Task: estimate the HSE06 result for HgInPSe in R3m.
Answer: theoretical band gap E_g 0.59 eV

Task: estimate the PBEsol result for a (100) slab of MnCo in Pmma (film 11.6 angstroms in thickness).
Answer: theoretical band gap E_g 0.00 eV

Task: estimate the HSE06 result for the (11-20) surface of MnFe2Ni in P-6m2 (4.9 Å film).
Answer: theoretical band gap E_g 0.00 eV

Q: What does HSEsol give for Pt2Pd3Cu in P4/mmm?
A: The theoretical band gap E_g is 0.00 eV.